{"formula": "W3MoSi2C6", "sg": "P3m1", "xc": "r²SCAN", "lattice parameter a [angstrom]": 3.112, "length of lattice vector c [angstrom]": 17.07, "ρ [g/cm³]": 8.999, "mean nearest-neighbour distance [angstrom]": 1.956}
{"formula": "Ag4Al3", "sg": "Immm", "case": "-2% biaxial strain in the (001) plane", "xc": "GGA-PBEsol", "N(E) within ~0.2 eV of EF [states/eV per atom]": 0.242, "strain energy per atom [meV per atom]": 6.129, "average in-plane stress (tensile positive) [GPa]": -3.276}
{"formula": "tetragonal Ir5Pt", "sg": "P4/mmm", "xc": "HSE", "N(E) within ~0.4 eV of EF [states/eV per atom]": 0.786}
{"formula": "Rb2MgGeTe4", "sg": "I-42m", "case": "-0.8% biaxial strain in the (100) plane", "xc": "MACE-MPA-0 (machine-learned potential)", "volume per atom [Å³/atom]": 37}
{"formula": "rhombohedral ordered Hg0.4Zn0.6S", "sg": "R3m", "case": "+1% uniaxial strain along [11-20]", "xc": "GGA-PBEsol", "remark": "without LO-TO splitting", "maximum zone-center phonon frequency (no LO-TO splitting) [cm-1]": 333}
{"formula": "orthorhombic ReRh2", "sg": "Immm", "xc": "r²SCAN", "volume per atom [Å³/atom]": 14}
{"formula": "monoclinic AgInGa4Te2S2Se4", "sg": "P2", "xc": "SevenNet-0 (machine-learned potential)", "highest zone-center phonon frequency of the computed cell [cm-1]": 257.7, "energy relative to the composition-weighted average of AgInGa4S4Se4 and AgInGa4Te4Se4 in their P-42m forms [meV per atom]": -3.28}
{"formula": "tetragonal LiAgAl2S4", "sg": "I-4", "xc": "r²SCAN", "lattice parameter a [angstrom]": 5.652, "length of lattice vector c [angstrom]": 10.28, "ρ [g/cm³]": 3.003, "mean nearest-neighbour distance [angstrom]": 2.320}
{"formula": "rhombohedral BaIrGa2", "sg": "R-3m", "xc": "GGA-PBEsol", "directionally averaged resistivity–mean free path product [10⁻¹⁶ Ω m²]": 11.29, "basal-plane ρλ [10⁻¹⁶ Ω m²]": 8.620, "ρ0λ along c [10⁻¹⁶ Ω m²]": 29.64, "νH": 0.320, "longitudinal wave velocity of the polycrystalline aggregate [km/s]": 3.663, "transverse acoustic velocity vT in polycrystalline form [km/s]": 1.883}
{"formula": "orthorhombic GaAlPSb", "sg": "Pmm2", "xc": "DFT-LDA", "formation energy [eV atom⁻¹]": -0.3}
{"formula": "tetragonal ordered Mg0.5Zn0.5Te", "sg": "P-4m2", "xc": "DFT-LDA", "volume per atom [Å³/atom]": 30}
{"formula": "trigonal TaPt2SSe5", "sg": "P3m1", "case": "-0.8% biaxial strain in the (0001) plane", "xc": "r²SCAN+D3(BJ)", "lattice parameter a [angstrom]": 3.585, "length of lattice vector c [angstrom]": 17.26, "ρ [g/cm³]": 8.627, "mean nearest-neighbour distance [angstrom]": 2.507, "minimum first-shell coordination distance d_min of Se [angstrom]": 2.478, "longest Se bond length in the first coordination shell [angstrom]": 2.611}